1. ordered Hf$_{0.25}$Zr$_{0.75}$CoNiZn in P-43m: MS-B86bl (remark: doubtful: it includes the strain energy of another functional's geometry) alloy formation enthalpy from the F-43m parent compounds ZrCoNiZn and HfCoNiZn 0.520 meV/atom